Calculated properties

Compound	Symmetry	Theory	Result
Nb7Ru	I4/mmm	r2SCAN	mean atoms-in-molecules (AIM) basin volume for Nb 16.8 Å^3; mean atoms-in-molecules (AIM) basin volume for Ru 20.9 Å^3
SrGeO3	P-1	r2SCAN	mean atoms-in-molecules (AIM) basin volume for Sr 17.5 Å^3; mean atoms-in-molecules (AIM) basin volume for Ge 8.0 Å^3; mean atoms-in-molecules (AIM) basin volume for O 16.6 Å^3
NdCo3P2	Pmmn	r2SCAN	mean atoms-in-molecules (AIM) basin volume for Nd 16.9 Å^3; mean atoms-in-molecules (AIM) basin volume for Co 11.4 Å^3; mean atoms-in-molecules (AIM) basin volume for P 15.4 Å^3
ordered Cs₀.₅Na₀.₅N₂	I4₁/amd	r2SCAN	mean atoms-in-molecules (AIM) basin volume for Cs 34.7 Å^3; mean atoms-in-molecules (AIM) basin volume for Na 9.2 Å^3; mean atoms-in-molecules (AIM) basin volume for N 17.7 Å^3
L12-ordered CuAu₃	-	r2SCAN	mean atoms-in-molecules (AIM) basin volume for Cu 11.4 Å^3; mean atoms-in-molecules (AIM) basin volume for Au 17.7 Å^3
Cd2FeNpO6	P-1	r2SCAN+U	mean atoms-in-molecules (AIM) basin volume for Cd 15.0 Å^3; mean atoms-in-molecules (AIM) basin volume for Fe 9.2 Å^3; mean atoms-in-molecules (AIM) basin volume for Np 13.8 Å^3; mean atoms-in-molecules (AIM) basin volume for O 12.7 Å^3
CaPd₄Zn₈	I4/mmm	r2SCAN	mean atoms-in-molecules (AIM) basin volume for Ca 13.5 Å^3; mean atoms-in-molecules (AIM) basin volume for Pd 18.7 Å^3; mean atoms-in-molecules (AIM) basin volume for Zn 14.6 Å^3
YCuAl3	Pnma	r2SCAN	mean atoms-in-molecules (AIM) basin volume for Y 16.8 Å^3; mean atoms-in-molecules (AIM) basin volume for Cu 26.0 Å^3; mean atoms-in-molecules (AIM) basin volume for Al 15.4 Å^3
Sm₃Cu₃Sb₄	I4̄3d	r2SCAN	mean atoms-in-molecules (AIM) basin volume for Sm 19.0 Å^3; mean atoms-in-molecules (AIM) basin volume for Cu 15.9 Å^3; mean atoms-in-molecules (AIM) basin volume for Sb 30.2 Å^3
Y₃RhPt₂ZnIn₂	Amm2	r2SCAN	mean atoms-in-molecules (AIM) basin volume for Y 15.2 Å^3; mean atoms-in-molecules (AIM) basin volume for Rh 22.7 Å^3; mean atoms-in-molecules (AIM) basin volume for Pt 28.9 Å^3; mean atoms-in-molecules (AIM) basin volume for Zn 16.9 Å^3; mean atoms-in-molecules (AIM) basin volume for In 22.0 Å^3
KIO3	R3	r2SCAN	mean atoms-in-molecules (AIM) basin volume for K 20.2 Å^3; mean atoms-in-molecules (AIM) basin volume for I 16.0 Å^3; mean atoms-in-molecules (AIM) basin volume for O 17.6 Å^3
LaCo₃	R3̄m	r2SCAN	mean atoms-in-molecules (AIM) basin volume for La 23.8 Å^3; mean atoms-in-molecules (AIM) basin volume for Co 16.2 Å^3